Computed values

Calculations on Sn3Si2 in Imm2 (-0.5% uniaxial strain along [010]) with DFT-PBEsol (remark: without LO-TO splitting) yield a highest optical phonon frequency at Γ of 376 cm-1.